Simulation summary

Formula; Space group; System; Theory; Remark; Result; experimental value
Cd3Hg2S3Se2; R3m, #160; sulfur-site phosphorus (next to 4 Cd), substituted fraction x = 1/12; LDA; doubtful: it includes the strain energy of another functional's geometry; energy of substitution 2.2 eV; -
wurtzite aluminum arsenide; P63mc, #186; (11-20) face, film 8.0 angstroms in thickness; RPBE; -; ionisation energy 5.3 eV; AlAs (F-43m): ionisation energy = 6 eV
Cs2GeCl6 (cesium hexachlorogermanate); Fm-3m, #225; -; r²SCAN; -; calculated E_gap 2.6 eV; -
ordered Sc0.8In0.2N; I4/m, #87; -; PET-OMAD-S (machine-learned potential); -; volume per atom 11 A^3/atom; -
Cs2NaBiF6; P4/mmm, #123; neutral missing cesium atom, 30-atom supercell, elemental reference states; PBEsol; -; formation enthalpy 5.5 eV; -
InTaS2Se2; Pm, #6; free-standing 2D crystal, 2-layer stack; HSE06; -; calculated E_gap 0.6 eV; -
rock-salt SnSe; Fm-3m; In substituting for Sn, 1 in 16; r²SCAN; doubtful; "total spin magnetic moment of the cell 0.465 μ_B; maximum local spin moment 0.102 μ_B"; -
Co2P; P-62m; -; LDA; -; net spin moment 0.3 Bohr magnetons per atom; -
HfZr3O8; P-42m; neutral Zr vacancy (4-fold site), 24-atom cell, from the pure elements; MACE-MPA-0 (machine-learned potential); -; formation enthalpy 15.4 eV; -
ZnSnS2; R3m, #160; free-standing 2D crystal, 1L; rev-vdW-DF2; doubtful; electron affinity χ 4.5 eV; -
h-scandium nitride; P63/mmc, #194; (11-20) face, film 5.5 angstroms in thickness; PBEsol; -; surface energy σ 1.6 J/m2; -
InGa3Se4; P3m1; neutral Ga-on-Se antisite (site 3 of 4), 32-atom cell; LDA; doubtful: the moment doesn't fit the electron count, so bands are partly filled on this k-mesh; calculated occupied-unoccupied gap 0.000 eV; -
PdAuSn2; P-3m1, #164; (11-20) face, film 6.2 angstroms in thickness; PET-MAD-S 1.6 (machine-learned potential); -; surface energy σ 0.9 J/m2; -
NaCuZn2H6; Fm-3m, #225; -; RPBE; -; "density of states within about 0.4 eV of the Fermi energy 0.112 states/eV per atom; Hill shear modulus 1.93 GPa; VRH-averaged elastic modulus E 5.71 GPa"; -
ordered CdS0.5Se0.5; P3m1, #156; selenium-site arsenic, 11.1% As doping, -2.4% biaxial strain in the (0001) plane; PBE; -; "unit-cell parameter a 4.188 angstrom; c 7.169 angstrom; average distance from the dopant site to its 4 nearest neighbors 2.601 angstrom; ΔV_atom/V_atom 0.263 %"; -
InGaAl2N4; Cm; C substituting for N (site 1 of 8), 1 in 16; PBEsol; doubtful; "total spin magnetic moment of the cell 0.125 μ_B; maximum local spin moment 0.036 μ_B"; -